First-principles data

According to phonons alone in r2SCAN, at 300 K, ThBi (Fm-3m, cubic) has a mean free path of electrons at 300 K in r2SCAN of 4.6 nm.

At the phonons alone in r2SCAN, at 300 K level, TiPd3 (I4/mmm, tetragonal) shows a mean free path of electrons at 300 K in r2SCAN of 12.1 nm.

According to phonons alone in r2SCAN, at 300 K, Li5BCH2 (P-6m2) has a mean free path of electrons at 300 K in r2SCAN of 13.3 nm.

According to phonons alone in r2SCAN, at 300 K, Ho2Cu2GaSi (P3m1, trigonal) has a mean free path of electrons at 300 K in r2SCAN of 6.2 nm.

At the phonons alone in r2SCAN, at 300 K level, BaPtN (P42/mmc) shows a mean free path of electrons at 300 K in r2SCAN of 31.9 nm.

According to phonons alone in r2SCAN, at 300 K, Na5CaO2 (R-3m, rhombohedral) has a mean free path of electrons at 300 K in r2SCAN of 33.6 nm.

According to phonons alone in r2SCAN, at 300 K, BaCd (Pm-3m, cubic) has a mean free path of electrons at 300 K in r2SCAN of 6.3 nm.

At the phonons alone in r2SCAN, at 300 K level, Pd4AuTl3Se2 (I4/mmm, tetragonal) shows a mean free path of electrons at 300 K in r2SCAN of 3.3 nm.

According to phonons alone in r2SCAN, at 300 K, SrRhSi (P4/nmm, tetragonal) has a mean free path of electrons at 300 K in r2SCAN of 11.6 nm.

According to phonons alone in r2SCAN, at 300 K, SrAuGe (P-6m2, hexagonal) has a mean free path of electrons at 300 K in r2SCAN of 5.4 nm.

At the phonons alone in r2SCAN, at 300 K level, ordered YIn0.5Al0.5 (Fm-3m, cubic) shows a mean free path of electrons at 300 K in r2SCAN of 8.9 nm.

According to phonons alone in r2SCAN, at 300 K, Zr2CBi (P6_3/mmc, hexagonal) has a mean free path of electrons at 300 K in r2SCAN of 6.3 nm.

According to phonons alone in r2SCAN, at 300 K, SrPd3Be2 (P6/mmm) has a mean free path of electrons at 300 K in r2SCAN of 15.4 nm.

At the phonons alone in r2SCAN, at 300 K level, MgPdAg (P4mm, tetragonal) shows a mean free path of electrons at 300 K in r2SCAN of 31.1 nm.

According to phonons alone in r2SCAN, at 300 K, NiRhAs (P4/nmm) has a mean free path of electrons at 300 K in r2SCAN of 22.9 nm.

According to phonons alone in r2SCAN, at 300 K, Y4SiAs3 (Pm-3m, cubic) has a mean free path of electrons at 300 K in r2SCAN of 12.9 nm.

According to phonons alone in r2SCAN, at 300 K, Ta2N3 (P-4m2, tetragonal) has a mean free path of electrons at 300 K in r2SCAN of 3.4 nm.

At the phonons alone in r2SCAN, at 300 K level, YbSnGe (Cmcm, orthorhombic) shows a mean free path of electrons at 300 K in r2SCAN of 5.5 nm.

According to phonons alone in r2SCAN, at 300 K, LuThP2 (P4/mmm) has a mean free path of electrons at 300 K in r2SCAN of 12.8 nm.

At the phonons alone in r2SCAN, at 300 K level, NbO (Pm-3m) shows a mean free path of electrons at 300 K in r2SCAN of 8.1 nm.

At the phonons alone in r2SCAN, at 300 K level, YZn2 (Imma) shows a mean free path of electrons at 300 K in r2SCAN of 5.4 nm.

According to phonons alone in r2SCAN, at 300 K, Li2Be3Si (P6_3/mmc, hexagonal) has a mean free path of electrons at 300 K in r2SCAN of 34.2 nm.

At the phonons alone in r2SCAN, at 300 K level, Mg2Rh (I4/mmm) shows a mean free path of electrons at 300 K in r2SCAN of 22.6 nm.

At the phonons alone in r2SCAN, at 300 K level, CaC6 (R-3m, rhombohedral) shows a mean free path of electrons at 300 K in r2SCAN of 7.5 nm.